First-principles data

Compound & Symmetry & Case & Method & Remark & Result \\
\hline
Hf$_{2}$VSnSe$_{8}$ & P2/m & two-dimensional (2D) nanosheet, layer count 1 & HSE06+D3(BJ) & not the ground state & maximum spin magnetic moment on a single atom 1.142 μB \\
VPd3 & Pm-3m & - & AM05 & not the ground state & density of electronic states g(E) within roughly 0.4 eV on either side of the Fermi level 1.001 states/eV per atom; spin polarisation of the electronic states near the Fermi level 74.72 %; maximum spin magnetic moment on a single atom 1.339 μB \\
triclinic CaGe$_{2}$O$_{5}$ & - & As$_\text{Ge}$ (site 3 of 3), 1/8 substitution & r²SCAN+D3(BJ) & doubtful: it includes the strain energy of another functional's geometry & energy of substitution 3.06 eV \\
Fe$_{3}$Co$_{3}$Ni$_{2}$ & R$\bar{3}$m & - & EAM (force field) & - & shear modulus (VRH average) 51.61 GPa; VRH-averaged elastic modulus E 139.3 GPa; elastic constant C$_{11}$ 269.5 GPa; elastic constant C$_{12}$ 113.8 GPa; elastic constant C$_{13}$ 82.19 GPa; elastic constant C$_{33}$ 293.3 GPa \\
Pd$_{5}$Cd & C2/m & - & r²SCAN & - & bulk modulus B$_{0}$ 164 GPa \\
B48AuSi15 & Cm & - & HSE06 & - & calculated max. energy gap near E$_{F}$ 1.433 eV; calculated HOMO-LUMO gap 0.000 eV \\
SrMg$_{2}$InSn & I4mm & (100) surface, d$_{slab}$ = 9.3 Å & r²SCAN & doubtful & density of electronic states g(E) within roughly 0.2 eV on either side of the Fermi level 0.324 states/eV per atom \\
BaRhCu$_{2}$ & - & (11$\bar{2}$0)-oriented film, ca. 8 Å thick, in the ordered crystal's own setting, outermost Cu sites occupied by Pd & GGA-PBEsol & - & density of electronic states g(E) within roughly 0.2 eV on either side of the Fermi level 0.807 states/eV per atom \\
Al$_{4}$Zr$_{2}$C$_{5}$ & R$\bar{3}$m & N$_\text{C}$ (next to 5 Al), 1/15 substitution & r²SCAN+D3(BJ)-ATM & - & energy of substitution -3.45 eV \\
CdSe & R3m & neutral Cd vacancy (site 3 of 3), 24-atom cell & DD-RSH-CAM & - & calculated HOMO-LUMO gap 0.000 eV; net spin magnetic moment per cell 1.999 μB; maximum spin magnetic moment on a single atom 0.324 μB \\
Y$_{5}$Sb$_{3}$ & P6$_{3}$/mcm & Pb$_\text{Sb}$, 1/12 substitution & OFR2 & - & density of electronic states g(E) within roughly 0.4 eV on either side of the Fermi level 0.771 states/eV per atom \\
Ta$_{4}$Nb$_{5}$W & Amm2 & - & PET-MAD-S 1.6 (machine-learned potential) & - & v$_{t}$ (polycrystal) 1.520 km s⁻¹; θ$_{D}$ from elastic constants 195.5 K \\
Ir$_{5}$Rh$_{4}$ & Immm & (001) surface, d$_{slab}$ = 11.4 Å & r²SCAN+SOC & - & density of electronic states g(E) within roughly 0.2 eV on either side of the Fermi level 1.132 states/eV per atom \\
Ir$_{2}$ZnAl & Fm$\bar{3}$m & (110) surface, d$_{slab}$ = 10.6 Å & LDA & doubtful: it includes the strain energy of another functional's geometry & surface energy 2.49 J/m^2 \\
NbRuCu & I4mm & Hf$_\text{Nb}$, 1/9 substitution & GGA-PBEsol & - & density of electronic states g(E) within roughly 0.4 eV on either side of the Fermi level 0.605 states/eV per atom \\
ZrNbFe$_{2}$AsP & Pmn2$_{1}$ & - & GGA-PBEsol & - & formation energy -0.91 eV/atom \\
palladium metaarsenate & P$\bar{3}$1m & - & MACE-MPA-0 (machine-learned potential) & - & formation energy -1.08 eV/atom \\
EuCr2As2 & Immm & Ni substituting for Cr, 1 in 16 & GGA-PBEsol & - & energy of substitution -0.56 eV \\
Ta$_{2}$W & I4/mmm & (001) surface, d$_{slab}$ = 9.8 Å & HSE06 & doubtful: it includes the strain energy of another functional's geometry & surface energy 2.78 J/m^2 \\
D022 vanadium trialuminide & I4/mmm & Co$_\text{Al}$ (site 2 of 2), 1/27 substitution & r²SCAN & doubtful: the average over energy may be far from the value at the Fermi level itself, and can even change the other way & density of electronic states g(E) within roughly 0.4 eV on either side of the Fermi level 0.323 states/eV per atom \\
Heusler MnCo$_{2}$Sn & - & Ge$_\text{Co}$, doped with 12.5% germanium & r²SCAN & - & density of electronic states g(E) within roughly 0.4 eV on either side of the Fermi level 0.349 states/eV per atom; spin polarisation of the electronic states near the Fermi level 6.65 %; net spin magnetic moment per cell 22.69 μB; maximum spin magnetic moment on a single atom 3.658 μB \\
MgLaSn & P4/nmm & neutral Mg$_\text{Sn}$, 24-site supercell & r²SCAN & - & mean radial shift ⟨Δr⟩ of the defect's first neighbours (negative if inward) -0.002 Å; maximum host-atom displacement Δr$_{max}$ 0.050 Å \\
Hf$_{3}$TaSe$_{8}$ & P2/m & - & rVV10 & - & density of electronic states g(E) within roughly 0.4 eV on either side of the Fermi level 0.304 states/eV per atom \\
Hf4Ta4GaSi3 & P2 & - & HSE06 & - & density of electronic states g(E) within roughly 0.4 eV on either side of the Fermi level 0.396 states/eV per atom; ΔE$_{mix}$ vs. Ima2 HfTaGa and Ima2 HfTaSi -3.740 meV/atom \\
GaAl$_{4}$B$_{3}$N$_{8}$ & Cm & - & r²SCAN & - & lattice parameter a 10.75 Å; lattice parameter b 2.908 Å; cell parameter along the c axis 10.16 Å \\
barium disilicide & P6/mmm & W$_\text{Si}$, 1/24 substitution & WC & - & density of electronic states g(E) within roughly 0.4 eV on either side of the Fermi level 0.498 states/eV per atom \\
Hg2Zn3CdS2Se4 & P1 & - & HSE06 & - & volume 24.9 Å³ per atom \\
NbRu$_{3}$Ni$_{2}$Al$_{4}$ & Amm2 & (010) surface, d$_{slab}$ = 4.2 Å & HISS & - & calculated energy gap 0.00 eV \\
Na2LiCoH6 & Fm-3m & (110) surface, 9.9 Å film & LDA & - & calculated lowest direct band-gap energy E$_{dir}$ 1.434 eV \\
In$_{5}$Al$_{3}$P$_{8}$ & Cm & Ge$_\text{P}$ (site 1 of 8), 1/16 substitution & r²SCAN & doubtful: the moment doesn't fit the electron count, so bands are partly filled on this k-mesh & net spin magnetic moment per cell 0.556 μB; maximum spin magnetic moment on a single atom 0.143 μB \\
Au$_{13}$Ag$_{3}$ & Amm2 & - & r²SCAN & doubtful & density of electronic states g(E) within roughly 0.4 eV on either side of the Fermi level 0.253 states/eV per atom \\
In$_{6}$Al$_{2}$P$_{5}$As$_{3}$ & P1 & N$_\text{P}$ (site 3 of 5), 1/10 substitution & r²SCAN & - & energy of substitution 1.25 eV \\